DFT results

Crystal  Symmetry  System  Functional  Remark  Result
Li<sub>2</sub>TeI<sub>6</sub>  -  Se dopant on a Te site (Se<sub>Te</sub>) in a sheet, 1 in 7  DFT-PBEsol  -  substitution energy E<sub>sub</sub> 0.82 eV
Ca<sub>2</sub>AsH(100) surface  P4/nmm  10.9 Å film  DFT-PBEsol  -  IP 2.90 eV
AlNi<sub>3</sub>U<sub>2</sub>(10-10) surface  P6<sub>3</sub>/mmc  8.9 Å film  DFT (r2SCAN)  doubtful  surface formation energy 1.80 J/m^2
Ga<sub>2</sub>Mg<sub>6</sub>N(111) surface  Fm-3m  5.0 Å film  DFT-PBEsol  -  workfunction 3.95 eV
Y<sub>8</sub>CTe<sub>3</sub>S<sub>3</sub>  R-3m  Se dopant on a S site (Se<sub>S</sub>), 1 in 6  DFT (r2SCAN)  -  substitution energy E<sub>sub</sub> 0.62 eV
LaCsTe<sub>2</sub>(11-20) surface  R-3m  9.4 Å film  hybrid DFT (HSE06)  -  calculated direct gap E<sub>g</sub>,dir 2.404 eV
Co<sub>8</sub>MoNb<sub>3</sub>  Cm  neutral Co vacancy defect (v<sub>Co</sub>) (site 2 of 6), 36-atom cell, from the pure elements  DFT-PBEsol  -  E<sub>form</sub> 2.04 eV
Ga<sub>3</sub>Co<sub>5</sub>  Cmmm  -  DFT (r2SCAN)  -  electronic DOS in a window of about ±0.4 eV centered on the Fermi energy 0.523 states/eV per atom; spin polarization near the Fermi level -24.84 %; max. atomic spin moment m<sub>s</sub> 2.188 μB
LiInSi2O6  C2/c  (001) surface, 10.1 Å film  DFT-PBEsol  -  surface formation energy 1.31 J/m^2
BiIn<sub>4</sub>Te<sub>3</sub>  I4/mmm  -  DFT (r2SCAN)  -  electronic DOS in a window of about ±0.4 eV centered on the Fermi energy 0.346 states/eV per atom
SrScSn  P4/nmm  (100) surface, 4.8 Å film  WC  -  workfunction 2.61 eV
CaLi<sub>2</sub>Ge  Fm-3m  neutral Ge vacancy defect (v<sub>Ge</sub>), 64-atom cell, from the pure elements  optB86b-vdW  doubtful: it includes the strain energy of another functional's geometry  E<sub>form</sub> 4.24 eV
AlIn<sub>5</sub>As<sub>6</sub>  P-1  -  r2SCAN+D3(BJ)  -  electronic DOS in a window of about ±0.4 eV centered on the Fermi energy 0.472 states/eV per atom
CrRbC<sub>2</sub>O<sub>6</sub>  R-3  -  PBEsol+DMFT  -  largest persistent d-electron local moment in the paramagnet 2.954 μB; instantaneous d-shell moment (maximum over sites) 3.091 μB
Al<sub>3</sub>Ag<sub>4</sub>  -  (100) surface slab, about 11 Å thick ({211} on the underlying cubic axes), with Li for the outermost Ag  HSE12s  -  workfunction 2.87 eV
RbGeSbBr<sub>6</sub>  P312  neutral interstitial F atom (F<sub>i</sub>), 27-atom cell, from the pure elements  SevenNet-l3i5 (machine-learned potential)  -  E<sub>form</sub> -1.08 eV